compound	space group	case	method	local magnetic moment on Fe in the transition state [μ_B]
cubic NiAl (nickel monoaluminide)	#221	iron diffusion by exchange with a vacancy, Ni-site substitutional–vacancy pair, vacancy also on the Ni site	optB86b-vdW on r2SCAN geometries	0.53